crystal & symmetry & theory & result \\
\hline
LiTlBe2Cl6 & C2/c & r²SCAN+rVV10 & principal EFG component V$_{zz}$ at the Li site -0.177 ×10²¹ V/m²; η$_{Q}$(Li) 0.62; magnitude of the Li quadrupole coupling constant 0.171 MHz; max. NQR freq. (Li) 0.091 MHz; principal EFG component V$_{zz}$ at the Tl site 3.94 ×10²¹ V/m²; η$_{Q}$(Tl) 0.02 \\
BaTe6 & P21/m & r²SCAN+rVV10 & principal EFG component V$_{zz}$ at the Ba site 6.72 ×10²¹ V/m²; η$_{Q}$(Ba) 0.82; magnitude of the Ba quadrupole coupling constant 38.3 MHz; max. NQR freq. (Ba) 21.2 MHz \\
ClK$_{4}$O$_{12}$ & Im$\bar{3}$, #204 & r2SCAN meta-GGA & principal EFG component V$_{zz}$ at the K site 1.51 ×10²¹ V/m²; η$_{Q}$(K) 0.02; magnitude of the K quadrupole coupling constant 2.20 MHz; max. NQR freq. (K) 1.10 MHz; principal EFG component V$_{zz}$ at the Cl site -0.009 ×10²¹ V/m²; η$_{Q}$(Cl) 0.07 \\
Fe$_{8}$GaNb$_{3}$ & R3m, #160 & r2SCAN meta-GGA & principal EFG component V$_{zz}$ at the Ga site -0.35 ×10²¹ V/m²; η$_{Q}$(Ga) 0.00; magnitude of the Ga quadrupole coupling constant 1.43 MHz; max. NQR freq. (Ga) 0.715 MHz \\
La$_{4}$PRhS$_{2}$ & P2/m, #10 & r²SCAN+rVV10 & principal EFG component V$_{zz}$ at the Rh site 8.08 ×10²¹ V/m²; η$_{Q}$(Rh) 0.08; principal EFG component V$_{zz}$ at the P site 1.13 ×10²¹ V/m²; η$_{Q}$(P) 0.80 \\
Ag$_{2}$Sn$_{2}$Sr & I4/mmm, #139 & r2SCAN meta-GGA & principal EFG component V$_{zz}$ at the Sr site 3.06 ×10²¹ V/m²; η$_{Q}$(Sr) 0.00; magnitude of the Sr quadrupole coupling constant 22.6 MHz; max. NQR freq. (Sr) 3.76 MHz; principal EFG component V$_{zz}$ at the Ag site -3.61 ×10²¹ V/m²; η$_{Q}$(Ag) 0.00 \\
Br$_{6}$GeLi$_{2}$Mg & R3, #146 & r²SCAN+rVV10 & principal EFG component V$_{zz}$ at the Mg site 0.067 ×10²¹ V/m²; η$_{Q}$(Mg) 0.00; magnitude of the Mg quadrupole coupling constant 0.320 MHz; max. NQR freq. (Mg) 0.096 MHz; principal EFG component V$_{zz}$ at the Ge site 0.17 ×10²¹ V/m²; η$_{Q}$(Ge) 0.00 \\
Ru$_{5}$Si$_{2}$Zr$_{3}$ & P4/mbm, #127 & r2SCAN meta-GGA & principal EFG component V$_{zz}$ at the Si site -0.78 ×10²¹ V/m²; η$_{Q}$(Si) 0.70 \\
AtBr$_{5}$Li$_{6}$ & C2/m, #12 & r2SCAN meta-GGA & principal EFG component V$_{zz}$ at the At site -2.76 ×10²¹ V/m²; η$_{Q}$(At) 0.01 \\
BrCl$_{5}$Sn$_{3}$ & C2/m, #12 & r²SCAN+rVV10 & principal EFG component V$_{zz}$ at the Br site -21.2 ×10²¹ V/m²; η$_{Q}$(Br) 0.59; magnitude of the Br quadrupole coupling constant 158 MHz; max. NQR freq. (Br) 83.8 MHz \\
Lu$_{2}$Nb$_{2}$O$_{7}$ & Fd$\bar{3}$m, #227 & r2SCAN meta-GGA & principal EFG component V$_{zz}$ at the Lu site -23.4 ×10²¹ V/m²; η$_{Q}$(Lu) 0.13; magnitude of the Lu quadrupole coupling constant 1972 MHz; max. NQR freq. (Lu) 422 MHz; principal EFG component V$_{zz}$ at the Nb site 4.22 ×10²¹ V/m²; η$_{Q}$(Nb) 0.61 \\
CoLi$_{8}$N$_{3}$ & C2/m, #12 & r2SCAN meta-GGA & principal EFG component V$_{zz}$ at the Co site -2.19 ×10²¹ V/m²; η$_{Q}$(Co) 0.48; magnitude of the Co quadrupole coupling constant 22.2 MHz; max. NQR freq. (Co) 4.64 MHz \\
La3Zn2Al & P-3m1 & r2SCAN meta-GGA & principal EFG component V$_{zz}$ at the Al site -0.14 ×10²¹ V/m²; η$_{Q}$(Al) 0.00; magnitude of the Al quadrupole coupling constant 0.497 MHz; max. NQR freq. (Al) 0.149 MHz \\
Br$_{2}$CaCl$_{2}$Fr$_{2}$ & I4/mmm, #139 & r²SCAN+rVV10 & principal EFG component V$_{zz}$ at the Fr site -0.146 ×10²¹ V/m²; η$_{Q}$(Fr) 0.00; principal EFG component V$_{zz}$ at the Ca site 0.24 ×10²¹ V/m²; η$_{Q}$(Ca) 0.00; magnitude of the Ca quadrupole coupling constant 0.237 MHz; max. NQR freq. (Ca) 0.051 MHz \\
scheelite-type AsO$_{4}$Pr & - & r2SCAN meta-GGA & principal EFG component V$_{zz}$ at the As site 3.33 ×10²¹ V/m²; η$_{Q}$(As) 0.00; magnitude of the As quadrupole coupling constant 25.0 MHz; max. NQR freq. (As) 12.5 MHz; principal EFG component V$_{zz}$ at the O site 13.4 ×10²¹ V/m²; η$_{Q}$(O) 0.21 \\
Ag2Ta3TeS6 & Amm2 & r2SCAN meta-GGA & principal EFG component V$_{zz}$ at the Ag site -8.55 ×10²¹ V/m²; η$_{Q}$(Ag) 0.82; principal EFG component V$_{zz}$ at the Te site 84.4 ×10²¹ V/m²; η$_{Q}$(Te) 0.11 \\